DFT results

Compound, Case, Functional, Remark, Result
gaseous HfOCl2⁻, "doublet, anion of: dichlorooxohafnium", ωB97X-D3(BJ), -, harmonic wavenumber (mode 1 of 6 in ascending order) 60 cm-1; harmonic wavenumber (mode 2 of 6 in ascending order) 98 cm-1; harmonic wavenumber (mode 3 of 6 in ascending order) 182 cm-1; harmonic wavenumber (mode 4 of 6 in ascending order) 304 cm-1; harmonic wavenumber (mode 5 of 6 in ascending order) 321 cm-1; harmonic wavenumber (mode 6 of 6 in ascending order) 895 cm-1
wurtzite-type AlN with scandium substituted on 50% of the cation sites, "(0001) film, εxx = εyy = -3%, single SQS cell (Al24Sc24N48), lowest unconstrained switching pathway found, 48 f.u. switched", DFT-r2SCAN, not checked against measurements, switching barrier 62.8 meV per formula unit
La_Hf–V_O pair at the 180° domain wall lying in the (110) plane of the polar o-phase (Pca2₁) of HfO2, "with the tetragonal pattern reversed and the polar layers in register, charge +1, defect at (0, 0, 0) and (0.25, -0.25, 0.25) of the non-polar parent's cell, 3-fold O site, one defect per 73 Å² of wall", r²SCAN on r²SCAN+rVV10 geometries, "not checked against measurements; uncorrected for its images' field, which can attract the wall", size of its energy difference between the two domains 0.001 eV
one H2O molecule on free-standing pristine monolayer InSe, -, HSE06-D3(BJ) on r²SCAN+rVV10 geometries, r2SCAN+rVV10 missed its lab check on the few such cases measured, "adsorption energy (in its physisorption well, negative if bound) -0.166 eV"
Rh(C2H4)2Cp adsorbed on Rh(111), -, detailed balance with unit sticking on optB88-vdW//rev-vdW-DF2, the same calculation in rev-vdW-DF2 missed its lab check on binding energies, log10 of the desorption rate constant in s⁻¹ (200 °C) 3.0; log10 of the desorption rate constant in s⁻¹ (300 °C) 5.5; log10 of the desorption rate constant in s⁻¹ (400 °C) 7.2
gaseous MoCl5(OMe2), name: pentachloro(dimethyl ether)molybdenum, binary-encounter-Bethe (BEB) theory on Hartree-Fock orbitals with an ωB97M-V threshold, not checked against measurements; its ionization threshold is unsure; Hartree-Fock's electronic state may differ from DFT's, total electron-impact ionization cross section at 10 eV 0.167 Å²; total electron-impact ionization cross section at 12 eV 0.580 Å²; total electron-impact ionization cross section at 15 eV 2.91 Å²; total electron-impact ionization cross section at 20 eV 8.79 Å²; total electron-impact ionization cross section at 30 eV 17.2 Å²; total electron-impact ionization cross section at 50 eV 24.4 Å²
reaction Ir(MeCp)(cod)* → Ir(cyclo[C(CH2)CHCHCHCH])(cod)* + H* on Ir(211), "cod: 1,5-cyclooctadiene", r²SCAN+rVV10//rev-vdW-DF2, the same calculation in rev-vdW-DF2 missed its lab check, activation barrier from the adsorbed reactant 0.44 eV; energy of the transition state relative to the gas-phase reactant -4.63 eV
beta-ZrF4 (-111), "reaction Zr* + 4 F* + HCOOH(g) → Zr vacancy + ZrF3(HCOO)(g) + HF(g) at a top Zr atom (originally bonded to 6 F), periodic surface cell, 1.80 nm² in area", RPBE//r²SCAN+rVV10, r2SCAN+rVV10 missed its lab check on which materials etch, overall reaction energy per atom removed 0.96 eV